Computed values

1. fcc Cu asymmetric Σ75 grain boundary (3 -4 0)/(2 -11 10) (52.2°) with interstitial F, site ranked 33 of 62 from the most stable by a learned potential, 1.04 solute atoms per nm²: RPBE (remark: not checked against measurements; the solute changed the boundary's structure) E_seg relative to the most stable site in bulk Cu (negative if bound) -0.52 eV